Calculated properties

a-SiO2 (4.1 OH/nm²), band of the C-H stretch of CH2 bonded to C and N (the lower in wavenumber of 2 such; one mode per cell) at the reacting site after the step O-H* + O-Hf(NEtMe)3* → (O)2Hf(NEtMe)2* + HNEtMe (earlier: Hf(NEtMe)4 binds at O-H and loses NEtMe as HNEtMe), 1.5 nm² surface cell / PBEsol (remark: not checked against measurements; one small patch, and a learned potential made the glass; the product may have lower forms) / per-cell infrared absorption intensity for light polarized normal to the surface: 30 km/mol
clean 2×1-reconstructed Si(001) surface, band of the Ge-H stretch of GeH bonded to B, Ge and two Si (one mode per cell) at the reacting site after the step BH3(g) → BH2* + H* (at the two atoms of one dimer (bare Ge and bare Ge)), 2.4 nm² surface cell / PBEsol (remark: not checked against measurements; the product may have lower forms; rough, from few k-points) / in-plane infrared intensity Ix + Iy per cell: 88 km/mol
β-Si3N4(0001) with 6.0 NH2/nm² and 6.0 NH/nm², band of the antisymmetric C-H stretch of CH3 bonded to O (5 modes per cell) at the reacting site after the step N-H* + Hf(OMe)4 → N-Hf(OMe)3* + MeOH, 1.5 nm² surface cell / PBEsol (remark: not checked against measurements; the product may have lower forms) / per-cell infrared absorption intensity for light polarized normal to the surface: 86 km/mol
Ge(110) surface with all other sites capped by H, band of the Si-Si stretch of SiH3 bonded to Si (mixed with the Ge-Si stretch of SiH2 bonded to Ge and Si; one mode per cell) at the reacting site after the step Si2H6(g) → Si2H5* + H* (at two bonded surface atoms (bare Ge and bare Ge)), 1.4 nm² surface cell / PBEsol (remark: not checked against measurements; the product may have lower forms) / per-cell infrared absorption intensity for light polarized normal to the surface: 3.3 km/mol